DFT results

According to r2SCAN+rVV10, Ba3GeO(100) surface (I4/mcm) (Ba-terminated, with BaGeO beneath, from the bulk band edges) (remark: The ionisation energy lies outside the usual range, so it may be wrong) has an ionization energy of 1.6 eV.

At the hybrid DFT (HSE06) level, LaInTeO6(10-10) surface (P312) (La-terminated, with 2 O beneath, from the bulk band edges) shows an ionization energy of 6.0 eV.

At the r2SCAN+U+rVV10 level, nickel perrhenate(110) surface (C2/m) (terminated by half a layer of O, with half a layer of O and Re beneath, from the bulk band edges) shows an ionization energy of 9.1 eV.

According to hybrid DFT (HSE06), the (101) surface of tetragonal LaOF (P4/nmm) (ending in OF over La, from the bulk band edges) has an ionization energy of 6.6 eV.

At the r2SCAN+rVV10 level, Sr4Te3Se(010) surface (P2/c) (Sr2TeSe-terminated, with Sr2Te2 beneath, from the bulk band edges) shows an ionization energy of 4.5 eV.

According to DFT (r2SCAN), RbEr2Cu3S5(001) surface (Cmcm) (S-terminated, with Er beneath, from the bulk band edges) (remark: 4f levels left out) has an ionization energy of 4.3 eV.

According to DFT (r2SCAN), HfNb3O6(21-34) surface (R-3) (terminated by Hf0.5Nb0.5O2 (out of HfNb3O6), with Hf0.5Nb2.5O4 (out of HfNb3O6) and HfNb3O6 beneath, from the bulk band edges) has an ionization energy of 3.6 eV.

According to hybrid DFT (HSE06), Al2SbAs(001) surface (P-4m2) (terminated by half a layer of Al, with As beneath, from the bulk band edges) has an ionization energy of 5.5 eV.

According to DFT (r2SCAN), ErPS(001) surface (Pnma) (terminated by 2 S, with Er beneath, from the bulk band edges) (remark: 4f levels left out) has an ionization energy of 5.7 eV.

According to hybrid DFT (HSE06), InTaF6(110) surface (Fm-3m) (terminated by 2 F, with InTaF2 beneath, from the bulk band edges) has an ionization energy of 7.9 eV.

At the DFT (r2SCAN) level, MgSnP2(101) surface (I-42d) (terminated by half a layer of P, with Mg, P and Sn beneath, from the bulk band edges) shows an ionization energy of 5.0 eV.

According to hybrid DFT (HSE06), the (010) surface of NaNd2IrO6 (P21/c) (ending in O over O and Nd, from the bulk band edges) (remark: 4f levels left out) has an ionization energy of 5.2 eV.